Simulation summary

| Compound | Symmetry | Case | Method | Median free path (heat carriers) [nm] | Median speed (heat carriers) [km/s] | Median lifetime (heat carriers) [ps] |
|---|---|---|---|---|---|---|
| ordered Rb1.5Na0.5ThS3 | C2/m | temp. 600 K | r2SCAN+rVV10 | 11 | 1.8 | 5.1 |
| Cu2MgSiSe2S2 | C2 | temp. 600 K | DFT (r2SCAN) | 54 | 2.6 | 20 |
| MgSe2O5 (magnesium diselenite) | Pbcn | temp. 600 K | DFT (r2SCAN) | 10 | 2.3 | 4.3 |
| Mn2AlCr3Se8 | R-3m | temp. 300 K | DFT (r2SCAN) | 100 | 2.4 | 37 |
| Li2ZnGeO4 (lithium zinc orthogermanate) | Pc | temp. 600 K | DFT (r2SCAN) | 44 | 3.1 | 12 |
| Ga3SiCN3 | Pm | at 600 K | DFT (r2SCAN) | 260 | 4.5 | 49 |
| ordered Cd0.8Zn0.2O | R3m | temp. 300 K | DFT (r2SCAN) | 20 | 1.9 | 11 |
| Sr3Ga3Ge2TaO14 | P321 | temp. 300 K | DFT (r2SCAN) | 11 | 2.3 | 5.1 |